Calculated properties

Task: estimate the LAK on r2SCAN geometries result for a Zn atom (neighbours O at 1.99, 2.01, 2.01 and 2.05 Å; nearest metal Ga at 2.87 Å; 1.87 Å from the defect) at an O vacancy (charge +1; the missing O was bonded to 1 In, 1 Ga and 1 Zn; nearest metals Ga at 1.7 Å, Zn at 1.9 Å, In at 2.3 Å, Ga at 2.8 Å and Ga at 3.3 Å) in reduced-density amorphous InGaZnO4 (ρ = 5.53 g cm⁻³) (remark: a learned potential made the glass; this form is never the stable one in HSE06).
Answer: atomic s spin population ρs in the PAW sphere 0.009 electrons, p component of the local spin magnetization in the PAW sphere 0.022 electrons and d spin density integrated over the atom's PAW sphere 0.023 electrons